DFT results

compound & space group & method & isotropic shear modulus μ (Hill approximation) [GPa] & VRH-averaged elastic modulus E [GPa] & elastic stiffness constant C$_{11}$ [GPa] & elastic stiffness constant C$_{12}$ [GPa] & elastic stiffness constant C$_{13}$ [GPa] & elastic stiffness constant C$_{33}$ [GPa] \\
\hline
ordered ScSe$_{0.5}$Te$_{0.5}$ & R3m & PET-OMat-S (machine-learned potential) & 36.94 & 93.82 & 106.6 & 36.13 & 52.68 & 121.3 \\